Simulation summary

Crystal	Case	Method	Remark	Result
amorphous InGaZnO₄ with an amorphous SiO₂ overlayer	O atom (bonded to 2 Ga at 1.85 to 1.86 Å and 1 Zn at 2.14 Å; 3.2 Å from the defect's centre; 3.5 Å into the amorphous InGaZnO4 from the interface) at an O vacancy with added S (charge 0; 0.7 Å into the amorphous InGaZnO4 from the interface) in a stack	r2SCAN ΔSCF on HSE06 geometries	atoms' shifts narrowly missed their lab check; one small model of the interface	O 1s chemical shift relative to the same atom in the absence of the defect -0.08 eV
non-crystalline In-Zn oxide of metal composition In:Zn = 5:1	In atom (bonded to 5 O; 3.60 Å from the defect) at an O vacancy (charge +2; the missing O was bonded to 4 In; nearest metals In at 1.8 Å, In at 2.4 Å, In at 2.9 Å, In at 3.0 Å and Zn at 3.2 Å)	r²SCAN	such values missed their lab check, which had only other elements; a learned potential made the glass	nuclear quadrupole interaction constant C_Q(¹¹⁵In) -114 MHz; η_Q 0.63
B1 MgO	zirconium atom occupying a magnesium lattice site (ZrMg), charge 0, spin 1, about D4h symmetry, nucleus: O with 6 Mg at 2.08 to 2.12 Å, 4.73 Å from the atom with the most spin, mean of 8 alike	r2SCAN on HSE06 geometries	in a test radical the isotropic part was over 25% off the all-electron value	¹⁷O A_iso -0.61 MHz; anisotropic ¹⁷O hyperfine coupling constant b (A∥ = a + 2b) -0.14 MHz
scission of the Hf–O linkage in Hf(OH)₃–OY(OH)₂(H₂O) (cluster representing doped or mixed HfO₂) by HF in the presence of H₃O⁺ in water	3 further explicit waters, etchant at 1 mol/L, its parts already together, a path on which the metal first binds the new group	ωB97M-V/C-PCM//B3LYP-D4	this method missed its lab check; the metal has fewer neighbors than in many solids, so may react far more easily than its film; the metal may hold too few waters; ωB97M-V's barriers on metals are below measured ones; forms with a further bridge, which can be much lower, were left out	ΔG‡ at 25 °C (maximum rise in G from the reactants or any prior minimum) 55.7 kJ/mol; decadic logarithm of the Eyring–Polanyi rate per bond in s⁻¹ at 25 °C with the pre-formed etchant complex at 1 mol dm⁻³ 3.0